DFT results

| formula | symmetry | theory | result |
|---|---|---|---|
| ScCd3 | P63/mmc | r2SCAN meta-GGA | a-axis resistivity at 300 K 19 μΩ·cm; ρc(300 K) 19 μΩ·cm |
| LaPdP | P63/mmc | r2SCAN meta-GGA | a-axis resistivity at 300 K 48 μΩ·cm; ρc(300 K) 240 μΩ·cm |
| CaRh2P2 | I4/mmm | r2SCAN meta-GGA | a-axis resistivity at 300 K 100 μΩ·cm; ρc(300 K) 36 μΩ·cm |
| MgNi3B2 | P6422 | r2SCAN meta-GGA | a-axis resistivity at 300 K 43 μΩ·cm; ρc(300 K) 22 μΩ·cm |
| Hf6PtAl2 | P-62m | PBEsol with spin–orbit coupling | a-axis resistivity at 300 K 220 μΩ·cm; ρc(300 K) 49 μΩ·cm |
| La2Mg4RhAg | Amm2 | r2SCAN meta-GGA | a-axis resistivity at 300 K 54 μΩ·cm; ρb(300 K) 30 μΩ·cm; ρc(300 K) 95 μΩ·cm |
| BaAuZn2Ge | I4mm | r2SCAN meta-GGA | a-axis resistivity at 300 K 26 μΩ·cm; ρc(300 K) 20 μΩ·cm |
| Ta8Rh | I4/mmm | PBEsol with spin–orbit coupling | a-axis resistivity at 300 K 32 μΩ·cm; ρc(300 K) 13 μΩ·cm |